Formula	Symmetry	Case	Theory	Remark	Complex binding energy for ($\mathrm{Mg_{Al}}$-$\mathrm{Sr_{La}}$)[+2] from $\mathrm{Mg_{Al}}$[+2] + $\mathrm{Sr_{La}}$[0] (energy released on pairing) [eV]
rhombohedral AlLaO$_3$	No. 167	complex of a magnesium substitutional on aluminum and a strontium substitutional on lanthanum (MgAl–SrLa)	PBE0	the host may rearrange around Mg_Al–Sr_La(+2); a level of Mg_Al–Sr_La may be missing	0.45